r²SCAN+rVV10 predicts that tetragonal Hg4Se3S [P-4m2, No. 115] has a width of the hyperbolic energy window of 0.00 eV, a chroma of 4, a L* of 64, a redness (a*) of -4, a color coordinate b* of 1 and a solar-weighted absorptance of a planar surface of 70 %.